Computed values

1. B3 AlSb, neutral Sb-on-Al antisite (Sb(Al)), 32-site supercell, μ_Sb at the Sb-rich limit: PBEsol (remark: doubtful: it includes the strain energy of another functional's geometry) defect formation enthalpy ΔHf 1.25 eV
2. trigonal Al3NP2 (P3m1), neutral Li at an interstitial site (Li(i)), 24-site supercell, all Δμ = 0 relative to the elemental phases: PBE (remark: doubtful: it includes the strain energy of another functional's geometry) defect formation enthalpy ΔHf -0.03 eV
3. tetragonal CuRh2S4 (I4_1/amd), neutral S vacancy (V(S)), 28-site supercell, all Δμ = 0 relative to the elemental phases: PW91 (remark: doubtful: it includes the strain energy of another functional's geometry) defect formation enthalpy ΔHf 1.97 eV
4. trirutile CoTa2O6, neutral O vacancy (V(O)) (site 1 of 2), 36-site supercell, all Δμ = 0 relative to the elemental phases: r2SCAN defect formation enthalpy ΔHf 6.08 eV
5. orthorhombic Ga2AlAs2Sb (Imm2), neutral Sb vacancy (V(Sb)), 30-site supercell, all Δμ = 0 relative to the elemental phases: SevenNet-l3i5 (machine-learned potential) defect formation enthalpy ΔHf 2.27 eV
6. MgZnO2 (R-3m), neutral F interstitial, 28-atom cell, from the pure elements: PBEsol defect formation enthalpy ΔHf 1.75 eV
7. Tl3Cl2I (P-6m2), neutral I vacancy, 24-atom cell, from the pure elements: PBE defect formation enthalpy ΔHf 2.58 eV
8. trigonal VSiC2 (P3m1), neutral Si vacancy (Vac(Si)) (site 2 of 2), 32-site supercell, all Δμ = 0 relative to the elemental phases: SevenNet-l3i5 (machine-learned potential) defect formation enthalpy ΔHf 5.55 eV
9. graphite (C) (P6_3/mmc), neutral vacancy (V(C)) (site 2 of 2), 36-site supercell, all Δμ = 0 relative to the elemental phases: RPBE (remark: doubtful: it includes the strain energy of another functional's geometry) defect formation enthalpy ΔHf 7.65 eV
10. MnP2GeSe6, neutral Ge-on-P antisite (Ge(P)) in a sheet, 30-site supercell, all Δμ = 0 relative to the elemental phases: SevenNet-0 (machine-learned potential) defect formation enthalpy ΔHf -0.49 eV
11. tetragonal MnGa2S4 (I-4), neutral Mn-on-Ga antisite (Mn(Ga)) (site 1 of 2), 35-site supercell, all Δμ = 0 relative to the elemental phases: PBE defect formation enthalpy ΔHf 1.15 eV
12. CdI2-type PtSe2, neutral Pt vacancy (V(Pt)), 27-site supercell, μ_Pt at the Pt-rich limit: LAK (remark: doubtful: it includes the strain energy of another functional's geometry) defect formation enthalpy ΔHf 2.13 eV
13. cubic In4N3P (P-43m), neutral P self-interstitial (P(i)), 32-site supercell, all Δμ = 0 relative to the elemental phases: r²SCAN+D4 defect formation enthalpy ΔHf 1.76 eV
14. tetragonal HfZr3O8 (P-42m), neutral O vacancy (V(O)) (next to 1 Hf and 1 Zr), 24-site supercell, all Δμ = 0 relative to the elemental phases: PBEsol defect formation enthalpy ΔHf 6.10 eV
15. Ga3Al3P5As (P1), neutral P interstitial, 24-atom cell, from the pure elements: revPBE (remark: doubtful: it includes the strain energy of another functional's geometry) defect formation enthalpy ΔHf 3.52 eV
16. NaCl-type CsI, neutral Cs-on-I antisite (Cs(I)), 32-site supercell, μ_Cs at the Cs-rich limit: PBE (remark: doubtful: it includes the strain energy of another functional's geometry) defect formation enthalpy ΔHf 2.02 eV